Computed values

RPBE on rescaled r²SCAN geometries run on Os in P63/mmc, no. 194, free-standing [2-1-10] nanowire (d = 0.81 nm), 10 atoms in one repeat length (remark: functionals differ widely on its moments; its moments gain little, and may vanish with more k-points) finished: electronic density of states at the Fermi energy, N(E_F) = 1.74 states/(eV atom)
r²SCAN on PBEsol geometries run on amorphous Ti20Si80, melt-quenched (remark: a learned potential made the glass) finished: D(E_F) = 0.39 states/(eV atom)
PBEsol on rescaled r²SCAN geometries run on Cu in Fm-3m, no. 225, free-standing [110] nanowire (d = 1.02 nm), 18 atoms in one repeat length finished: electronic density of states at the Fermi energy, N(E_F) = 0.287 states/(eV atom)
PBEsol on rescaled r²SCAN geometries run on MoP in P-6m2, no. 187, free-standing (0001) slab, 1.75 nm thick,, 11 atomic layers, Mo-terminated on both sides, ordered N adlayer of 5.5 atoms/nm² on the top surface finished: DOS at E_F per conductor atom = 0.552 states/(eV atom)